Task: estimate the r²SCAN result for Sc4Sb3Se [Cmmm] (+1% biaxial strain in the (001) plane).
Answer: longest distance from Se to its first shell of neighbours 2.888 Å and strain normal to the (001) plane -0.680 %